DFT results

Formula & Symmetry & Functional & Remark & Enthalpy of formation [eV atom⁻¹] \\
\hline
In₃S₄ & Fd3̄m, no. 227 & revTPSS & doubtful: it includes the strain energy of another functional's geometry & -0.5 \\